First-principles data

HfSe₃(001)/B₆O(011̄2) junction by r²SCAN+rVV10 with HSE06 band edges → valence offset (film less substrate) 0.83 eV, conduction offset (film less substrate) -1.15 eV